DFT results

- Ti$_{3}$Pd$_{7}$(100) slab [C2/m, no. 12], thickness t = 6.9 Å: PET-OMAD-S (machine-learned potential) γ$_{surf}$ 2.00 J/m²
- ScCoBN [P4/nmm], (100) surface, 4.9 Å film: r²SCAN γ$_{surf}$ 2.67 J/m²
- NbAu$_{2}$(10$\bar{1}$0) slab [P6/mmm, no. 191], thickness t = 8.0 Å: PBEsol density of states N(E) averaged over approximately E$_{F}$ ± 0.2 eV 0.920 states/eV per atom
- RuPd$_{5}$GeSi$_{2}$(110) slab [Amm2, no. 38], thickness t = 6.9 Å: r2SCAN+SOC (remark: doubtful: it includes the strain energy of another functional's geometry) γ$_{surf}$ 1.57 J/m²
- PtCu4 [I4/mmm], (110) surface, 7.7 Å film: r2SCAN+SOC work function 4.93 eV
- Ca$_{2}$Mg$_{2}$SiGe [Imma, no. 74]: r²SCAN (remark: doubtful: the gap is so narrow that the bands may be inverted) average electron effective mass 0.26 mₑ
- HfTa$_{2}$Nb$_{2}$C$_{5}$ [C2/m, no. 12], neutral antisite Hf on the Ta sublattice, supercell of 30 atoms: r2SCAN+SOC density of states N(E) averaged over approximately E$_{F}$ ± 0.4 eV 0.294 states/eV per atom
- EuI2 [Pbca], (010) surface, 14.8 Å film: HSEsol maximum local spin moment 6.978 μ_B
- Ag2Cu4Al [R3m], (11-20) surface, 4.1 Å film: r2SCAN+D3(BJ)-ATM work function 4.45 eV
- Rh3Cu [I4/mmm]: PBEsol ΔH$_{f}$ 0.10 eV/atom
- VWCr$_{2}$ [P4/mmm, no. 123], Mo dopant on a W site, site fraction 1/8: r2SCAN+SOC density of states N(E) averaged over approximately E$_{F}$ ± 0.4 eV 0.595 states/eV per atom
- Mn$_{5}$FeCo$_{6}$(010) slab [Cmmm, no. 65], thickness t = 6.0 Å: PBEsol net magnetization 2.08 μ_B/atom
- Cd$_{3}$Hg$_{3}$SeTe$_{5}$ [P3m1, no. 156], neutral Cd-site vacancy (site 2 of 3), supercell of 36 atoms: TASK (remark: doubtful: the moment doesn't fit the electron count, so bands are partly filled on this k-mesh) total spin moment per cell 0.887 μ_B, maximum local spin moment 0.117 μ_B
- 6H-Ba$_{4}$Ta$_{2}$O$_{9}$ [P6$_{3}$/m, no. 176]: DD-RSH-CAM calculated max. energy gap near E$_{F}$ 6.936 eV, calculated electronic gap between occupied and empty levels 6.936 eV
- chromium gallium carbide MAX phase [P6$_{3}$/mmc, no. 194]: TM density of states N(E) averaged over approximately E$_{F}$ ± 0.4 eV 0.872 states/eV per atom
- SrTaNO$_{2}$ [P4mm, no. 99], neutral Sr-site vacancy, supercell of 30 atoms: DD-RSH-CAM calculated max. energy gap near E$_{F}$ 1.639 eV, calculated electronic gap between occupied and empty levels 0.830 eV, maximum local spin moment 0.618 μ_B; vs experiment: undoped SrTaNO2 (perovskite, I4/mcm): optical gap 2.1 eV (powder, 298 K, diffuse reflectance onset)
- IrNi$_{5}$(010) slab [Cm, no. 8], thickness t = 5.1 Å: PBEsol calculated E$_{g}$ 0.00 eV
- CaMgGa$_{3}$(100) slab [I$\bar{4}$m2, no. 119], thickness t = 6.3 Å: r2SCAN+D4 (remark: doubtful: the cells may differ in a second way, such as a distortion that only some of them made, so their differences needn't come from the stated change) density of states N(E) averaged over approximately E$_{F}$ ± 0.2 eV 0.658 states/eV per atom
- Ge$_{5}$Si$_{4}$C [Imm2, no. 44], neutral antisite Si on the Ge sublattice (site 2 of 5), supercell of 50 atoms: r2SCAN+SOC (remark: doubtful: the average over energy may be far from the value at the Fermi level itself, and can even change the other way) density of states N(E) averaged over approximately E$_{F}$ ± 0.4 eV 0.054 states/eV per atom
- SrHOBr [P63mc], (11-20) surface, 6.2 Å film: WC γ$_{surf}$ 0.50 J/m²
- MgSnPAs [I212121], Ga substituting for Sn, 1 in 8: HSE06 (remark: doubtful: it includes the strain energy of another functional's geometry) ΔE$_{sub}$ 0.65 eV
- TiTa$_{2}$NbCo$_{8}$ [Cm, no. 8], Hf dopant on a Ta site (next to 12 Co, 3 Ta and 1 Ti), site fraction 1/6: PBEsol (remark: doubtful: it relaxed to a cell whose proportions differ from the given one's by over 8%) density of states N(E) averaged over approximately E$_{F}$ ± 0.4 eV 1.396 states/eV per atom, spin polarization around the Fermi energy -7.59 %, total spin moment per cell 5.128 μ_B, maximum local spin moment 0.315 μ_B
- Mg$_{2}$AgF$_{5}$ [Cmcm, no. 63]: PET-MAD-S 1.6 (machine-learned potential) ΔH$_{f}$ -3.15 eV/atom
- TiCo$_{7}$Al$_{8}$ [I4/mmm, no. 139], short dopant–dopant distance: PBEsol density of states N(E) averaged over approximately E$_{F}$ ± 0.4 eV 0.628 states/eV per atom, pair binding energy (negative = bound) -0.532 eV
- Ba$_{5}$AgZn$_{4}$(110) slab [P4/mmm, no. 123], thickness t = 5.7 Å: HSE06 (remark: doubtful: it includes the strain energy of another functional's geometry) γ$_{surf}$ 0.41 J/m²
- Mn$_{2}$FeC$_{6}$N$_{6}$ [P$\bar{3}$1m, no. 162], neutral Mn-site vacancy, relative to the pure elements, supercell of 30 atoms: optB88-vdW (remark: doubtful: it includes the strain energy of another functional's geometry) formation energy 2.69 eV
- Ge2Si [C2221]: PBE0 calculated max. energy gap near E$_{F}$ 1.802 eV, calculated electronic gap between occupied and empty levels 1.802 eV
- Ba2RhNi2 [R-3m], (11-20) surface, 8.5 Å film: PBEsol work function 2.56 eV
- orthorhombic Pt$_{3}$Si(001) slab, thickness t = 11.0 Å: r²SCAN average nearest-neighbor distance 2.352 Å, film thickness measured between the outermost atomic centers 9.986 Å, shortest interatomic distance d$_{min}$ 2.278 Å
- In3GaTeSe3, sheet: HSE06 (remark: doubtful) E$_{vac}$ − E$_{VBM}$ 6.32 eV
- 1T-PdSe2 [P-3m1], (11-20) surface, 3.8 Å film: PBEsol γ$_{surf}$ 0.60 J/m²
- Sr$_{6}$IrRh [Amm2, no. 38], neutral Sr-site vacancy (site 3 of 4), relative to the pure elements, supercell of 24 atoms: OFR2 (remark: doubtful: it includes the strain energy of another functional's geometry) formation energy 1.40 eV